{"formula": "ordered Hf0.5Zr0.5O2", "sg": "Pc", "case": "Sr_Hf–C_O pair, polar orthorhombic phase, Hf and Zr in alternate (001) planes, charge +1, spin 1/2, on the O site with 2 Hf and 2 Zr at a mean 2.19 Å, about C1 symmetry, nucleus: O with 1 Hf at 2.06 Å, 2 Zr at 2.11 to 2.26 Å and 1 Sr at 2.45 Å, 2.78 Å from the atom with the most spin", "xc": "DD-PBE0 on HSE06 geometries", "remark": "this charge is never the stable one", "isotropic hyperfine parameter a for ¹⁷O [MHz]": -15.5, "uniaxial hyperfine constant b of the oxygen-17 nucleus (A∥ = a + 2b) [MHz]": -5.21, "Voronoi spin population of the atom [electrons]": 0.036}
{"formula": "monoclinic HfO2", "case": "Sn_Hf–F_O pair, charge 0, spin 1/2, on the O site with 3 Hf at a mean 2.08 Å, about C1 symmetry, nucleus: O with 2 Hf at 2.01 to 2.10 Å and 1 Sn at 2.05 Å, 2.05 Å from the atom with the most spin", "xc": "hybrid DFT (HSE06)", "remark": "this charge is never the stable one", "isotropic hyperfine parameter a for ¹⁷O [MHz]": -71.6, "uniaxial hyperfine constant b of the oxygen-17 nucleus (A∥ = a + 2b) [MHz]": -11.4, "C_Q(¹⁷O) [MHz]": -2.29, "asymmetry parameter of the electric-field-gradient (EFG) tensor": 0.41, "Voronoi spin population of the atom [electrons]": 0.073, "PAW-sphere s spin population of the atom [electrons]": 0.008}
{"formula": "m-ZrO2", "case": "Ir_Zr, charge +3, spin 2, about C1 symmetry, nucleus: O with 1 Ir at 1.92 Å and 2 Zr at 2.15 to 2.16 Å, 1.92 Å from the atom with the most spin", "xc": "PBEsol on HSE06 geometries", "remark": "not a gapped ground state in this method", "isotropic hyperfine parameter a for ¹⁷O [MHz]": -1.69, "uniaxial hyperfine constant b of the oxygen-17 nucleus (A∥ = a + 2b) [MHz]": -4.43, "C_Q(¹⁷O) [MHz]": -4.33, "Voronoi spin population of the atom [electrons]": 0.158}
{"formula": "sapphire (Al2O3)", "case": "Cr_Al, charge -1, spin 2, about C1 symmetry, nucleus: O with 3 Al at 1.80 to 1.92 Å and 1 Cr at 2.20 Å, 2.2 Å from the atom with the most spin", "xc": "PBEsol on HSE06 geometries", "isotropic hyperfine parameter a for ¹⁷O [MHz]": -14.6, "uniaxial hyperfine constant b of the oxygen-17 nucleus (A∥ = a + 2b) [MHz]": -1.57, "C_Q(¹⁷O) [MHz]": 2.60, "Voronoi spin population of the atom [electrons]": 0.066}
{"formula": "monoclinic Ga2O3", "case": "O_i–Ti_Ga pair, charge 0, spin 1/2, on the Ga site with 6 O at a mean 2.00 Å, about C1 symmetry, nucleus: O with 3 Ga at 1.84 to 1.93 Å, 2.24 Å from the atom with the most spin", "xc": "PBEsol on HSE06 geometries", "remark": "this charge is never the stable one", "isotropic hyperfine parameter a for ¹⁷O [MHz]": -27.2, "uniaxial hyperfine constant b of the oxygen-17 nucleus (A∥ = a + 2b) [MHz]": -20.2, "C_Q(¹⁷O) [MHz]": 4.50, "Voronoi spin population of the atom [electrons]": 0.120}